Computed values

Q: What does r2SCAN+U give for PuK2RbO5 (Immm)?
A: The energy above the hull (EAH) is 0.0 meV/atom and the density ρ is 4.90 g/cm³.

Q: What does DFT-r2SCAN give for triclinic BiMgMnO$_{6}$ (P-1, #2)?
A: The Bi 6s orbital occupancy per atom is 1.0, the occupied Bi 6s band center relative to the valence band maximum is -9.11 eV, the Bi 6p orbital occupancy per atom is 1.0, the occupied Bi 6p band center relative to the valence band maximum is -4.41 eV, the Mn 3d orbital occupancy per atom is 4.8 and the occupied Mn 3d band center relative to the valence band maximum is -3.23 eV.

Task: estimate the DFT-r2SCAN result for Y6C2PSe3 (C2/m).
Answer: reflectance at 450 nm 28 %, reflectance at 550 nm 30 %, reflectance at 633 nm 30 % and reflectance at 650 nm 30 %

Task: estimate the DFT-r2SCAN result for triclinic Nb$_{2}$V$_{4}$W$_{5}$ (P-1, #2).
Answer: first-neighbor distance r(V–W) 2.60 Å and first-neighbor distance r(Nb–V) 2.65 Å